First-principles data

Task: estimate the DFT-r2SCAN result for tetragonal Al4 Ir5 V1 in P4/mmm.
Answer: V-3d N(EF) per eV per V atom 0.86, Ir-5d N(EF) per eV per Ir atom 0.17 and Al-3p N(EF) per eV per Al atom 0.049

Q: What does DFT-HSE06 give for RbKNa2O2 in P-3m1?
A: The theoretical energy gap is 3.25 eV.

Task: estimate the DFT-r2SCAN result for Ti8Zn2C3N3 in P-3m1.
Answer: DOS(EF) 0.37 per eV per atom

Q: What does DFT-r2SCAN give for monoclinic Se3 Ta2 in C2/m?
A: The theoretical energy gap is 0.00 eV.

Task: estimate the r2SCAN+rVV10 shifted to the HSE06 gap result for orthorhombic Bi3 Br4 Nd1 O4 in Amm2.
Answer: RI at 589 nm (along a) 2.49, b-axis refractive index at 589 nm 2.49 and RI at 589 nm (along c) 2.31

Task: estimate the DFT-r2SCAN result for Ba2AuO3 in Cmcm.
Answer: hole effective mass along b 2.1 m_0, hole effective mass along c 11 m_0 and hole mass along the a-axis 30 m_0

Q: What does r2SCAN+rVV10 give for monoclinic Pd2 Te3 Zr1 in P2_1/m?
A: The ħω_p (intraband, unscreened) is 2.52 eV, the minimum unscreened plasma energy over polarizations is 1.39 eV, the lowest bulk plasmon energy is 16.62 eV, the solar energy absorption of an opaque layer is 58 %, the T_vis of a 10 nm film is 41 % and the hyperbolic window width is 0.00 eV.

Q: What does DFT-r2SCAN give for tetragonal Au5 Mn1 Zn1 in P4/mmm?
A: The volume is 17.6 Å³ per atom.

Task: estimate the r2SCAN+U result for Cs2Mn3PuF12 in C2/m.
Answer: Bader volume averaged over Cs sites 39.6 Å³, Bader volume averaged over Mn sites 9.1 Å³, Bader volume averaged over Pu sites 18.4 Å³ and Bader volume averaged over F sites 16.3 Å³

Task: estimate the DFT-r2SCAN result for Ca2NiPt3Ga4 in P-4m2.
Answer: Vzz at the Ca nucleus 1.42 ×10²¹ V/m², calcium electric field gradient (EFG) asymmetry parameter 0.09, magnitude of the Ca quadrupole coupling constant 1.40 MHz, frequency of the uppermost Ca NQR line 0.300 MHz, Vzz at the Ni nucleus -1.22 ×10²¹ V/m² and nickel electric field gradient (EFG) asymmetry parameter 0.00

Q: What does DFT-r2SCAN give for monoclinic As6 Ca3 Hf2 Ti1 in C2/m?
A: The ħω_p (intraband, unscreened) is 2.24 eV, the minimum unscreened plasma energy over polarizations is 1.88 eV, the lowest bulk plasmon energy is 16.89 eV, the solar energy absorption of an opaque layer is 58 %, the T_vis of a 10 nm film is 44 % and the hyperbolic window width is 0.00 eV.

Task: estimate the DFT-r2SCAN result for monoclinic Cu1 Ga1 S1 Se1 in Cc.
Answer: elastic modulus c46 0.3 GPa